DFT results

| formula | case | functional | remark | core-level C 1s binding-energy shift (relative to C bonded to 2 H, O and C in gaseous Si(OEt)4) [eV] |
|---|---|---|---|---|
| α-cristobalite SiO2(101) with 4.9 single silanols per nm² | C atom (in C4H11O3Si; bonded to 2 H, O and C; one of 2 alike) of the adsorbed product of the step O-Si(OEt)3* + H2O → O-Si(OH)(OEt)2* + EtOH (earlier: Si(OEt)4 binds at O-H and loses OEt as EtOH), coverage 0.61 per nm² | HSE06 ΔSCF on r²SCAN+rVV10 geometries | not checked against measurements; the product may have lower forms | 0.18 |